First-principles data

Crystal & Space group & Case & Method & Remark & Result \\
\hline
dissociation of adsorbed HCOOH into adsorbed COOH and H on Cl-precovered Ru(0001) (5.9 Cl atoms per nm²) & - & 1.02 nm² cell & r2SCAN+rVV10//rev-vdW-DF2 & not checked against measurements & reaction energy (each species adsorbed separately) -0.28 eV \\
4H-SiC & P63mc & C on Si's site next to Ga on Si's site, 4H polytype, charge 0, spin 1/2, on the hexagonal site of Si and the quasi-cubic site of Si, about Cs symmetry, nucleus: Ga with 4 C at 1.97 to 2.20 Å, part of the defect, 2.2 Å from the atom with the most spin & PBEsol on HSE06 geometries & - & quadrupole coupling eQVzz/h of ⁶⁹Ga 44.0 MHz; net spin on the atom (in its Voronoi cell) 0.041 electrons \\
the gas-phase dissociative electron attachment e⁻ + Mo(CO)5(py) → Mo(CO)5⁻ + pyridine & - & py: pyridine & PBE0-D3(BJ)//ωB97X-D3(BJ) & not checked against measurements & thermochemical threshold energy at 0 K -0.59 eV \\
aqueous cleavage of the Si-Ge bond of SiH2-Ge on an edge of a ten-atom cage cut from silicon and capped with H, as on a (100) face, with Si elsewhere (a cluster model of SiGe) by HF2⁻ & - & 3 further explicit waters, etchant at 1 mol/L, associative path & r2SCAN-D4/SMD//B3LYP-D4 & this method missed its lab check; no saddle was found, so a constrained structure stands in for it & Gibbs energy of the second transition state relative to the separated reactants (Si-Ge breaks, 25 °C) 74.5 kJ/mol \\